DFT results

* Fe6Zn2B in No. 225: DFT-r2SCAN mean Bader basin volume (Fe) 11.7 Å³, mean Bader basin volume (Zn) 12.8 Å³, mean Bader basin volume (B) 8.8 Å³
* C14H19NO2 in P21: r²SCAN+rVV10 mean Bader basin volume (C) 9.7 Å³, mean Bader basin volume (H) 6.2 Å³, mean Bader basin volume (O) 16.5 Å³, mean Bader basin volume (N) 14.0 Å³
* VWCoIr in No. 47: DFT-r2SCAN mean Bader basin volume (V) 9.1 Å³, mean Bader basin volume (W) 14.5 Å³, mean Bader basin volume (Co) 11.5 Å³, mean Bader basin volume (Ir) 18.3 Å³
* Sr2AuSn3 in Fmmm: DFT-r2SCAN mean Bader basin volume (Sr) 21.5 Å³, mean Bader basin volume (Au) 34.0 Å³, mean Bader basin volume (Sn) 35.8 Å³
* Sc5HfCu6 in No. 65: DFT-r2SCAN mean Bader basin volume (Sc) 11.6 Å³, mean Bader basin volume (Hf) 15.5 Å³, mean Bader basin volume (Cu) 21.6 Å³
* MnRh4Al5 in No. 123: DFT-r2SCAN mean Bader basin volume (Mn) 16.3 Å³, mean Bader basin volume (Rh) 21.6 Å³, mean Bader basin volume (Al) 6.1 Å³
* Fe4Co3 in R3m: DFT-r2SCAN mean Bader basin volume (Fe) 11.1 Å³, mean Bader basin volume (Co) 11.7 Å³
* Ti3NiPd3As4 in No. 6: DFT-r2SCAN mean Bader basin volume (Ti) 10.4 Å³, mean Bader basin volume (Ni) 12.6 Å³, mean Bader basin volume (Pd) 17.9 Å³, mean Bader basin volume (As) 20.2 Å³